Simulation summary

the vapor-phase ligand redistribution TaBr₅ + Al(N(CH₃)₂)3 → Ta(N(CH₃)₂)Br₄ + Al(N(CH₃)₂)2Br was studied in transition-state theory with Eckart tunneling on r2SCAN-D4//ωB97X-D3(BJ) (remark: not checked against measurements; in ωB97M-V at 300 °C it's limited by collisions, so only an upper bound; overstated, as the saddle lies below the reactants), where its log₁₀ of the second-order rate constant (cm³ molecule⁻¹ s⁻¹) in the infinite-pressure limit at 100 °C equals -9.7, its log₁₀ of the second-order rate constant (cm³ molecule⁻¹ s⁻¹) in the infinite-pressure limit at 200 °C equals -9.7, its log₁₀ of the second-order rate constant (cm³ molecule⁻¹ s⁻¹) in the infinite-pressure limit at 300 °C equals -10.1 and its log₁₀ of the second-order rate constant (cm³ molecule⁻¹ s⁻¹) in the infinite-pressure limit at 400 °C equals -10.9.

A substitutional tungsten impurity at the aluminum site in cubic ordered AlSb₀.₁₂₅As₀.₈₇₅ in F-43m, no. 216 (ordered alloy, 16e Wyckoff site, mixed As3Sb1 coordination shell, average bond length 2.49 Å) was studied in r2SCAN with HSE06 band edges (remark: a further charge may be stable), where its highest stable charge state equals 1 e and its minimum stable charge state equals 0.00 e.

A substitutional chromium impurity at the gallium site in GaP (charge state -1, 4 unpaired electrons, free-carrier scattering neglected) was studied in r2SCAN + T-matrix and Boltzmann transport (remark: this method missed its lab check on dopants that give free carriers; the defect's scattering is probably a little low; leaves out scattering by the defect's spin or reorientation; rough, as its electronic state depends on the k-points), where its lattice thermal conductivity at 300 K for a defect concentration of 1 × 10¹⁷ cm⁻³ equals 101 W m-1 K-1, its lattice thermal conductivity κL (300 K, 1e18 defects/cm³) equals 87.0 W m-1 K-1, its kL (300 K, defect conc. 1e19 cm⁻³) equals 53.6 W m-1 K-1, its κph (T = 300 K, N_def = 1 × 10²⁰ cm⁻³) equals 22.6 W m-1 K-1 and its lattice thermal conductivity at 300 K for a defect concentration of 1 × 10²¹ cm⁻³ equals 7.32 W m-1 K-1.

Within HSE06, Mg on Si's site next to interstitial F in 4H-SiC in P63mc (4H polytype, charge +1, spin 1, on the quasi-cubic site of Si, about Cs symmetry, nucleus: F with 1 C at 1.45 Å and 1 Mg at 1.78 Å, part of the defect, 2.53 Å from the atom with the most spin) (remark: in a test radical the isotropic part was over 25% off the all-electron value) is found to have an a_iso(¹⁹F) of 40.6 MHz and a ¹⁹F dipolar hyperfine coupling T (A∥ = A_iso + 2T) of 19.8 MHz.